ScPd2Cu2 in C2/m
functional: r2SCAN meta-GGA
λ_dip (reflectance): 410 nm
R at the reflectance dip: 46 %